FePd4 (space group No. 87), (2 3 1) surface
functional: r²SCAN
surface energy γ: 1.71 J/m^2

MgTi4Co5 (space group No. 123), (1 0 5) surface
functional: r²SCAN
surface energy γ: 2.21 J/m^2

La3PdCu3 (space group No. 63), (0 1 1) surface
functional: r²SCAN
surface energy γ: 0.98 J/m^2

Sr8HfZr7O24 (space group No. 2), (2 0 -1) surface
functional: r²SCAN
surface energy γ: 1.27 J/m^2

TlCu4Se3 (space group No. 123), (0 0 1) surface, terminated at a different atomic plane
functional: r²SCAN
surface energy γ: 0.35 J/m^2

4H-tin disulfide (space group No. 186), (11-28) surface
functional: r²SCAN
surface energy γ: 0.33 J/m^2

BaPt4GaGe (space group No. 65), (1 1 0) surface
functional: r²SCAN+rVV10
surface energy γ: 1.17 J/m^2

InTa7O19 (space group P-6c2), (10-11) surface
functional: r²SCAN
surface energy γ: 1.21 J/m^2